Calculated properties

According to SevenNet-0+D3(BJ) (machine-learned potential), O1-nickel dioxide [P-3m1] (+1.6% [1-100] uniaxial strain, lateral dimensions fixed) has a strain-induced change in total energy of 2.204 meV per atom and a σ (uniaxial, tension positive) of 4.409 GPa.
According to HSEsol, hcp cobalt (remark: doubtful: the result may have an error that comes from the set-up or the analysis; without LO-TO splitting) has a highest optical phonon frequency at Γ of 102 cm-1.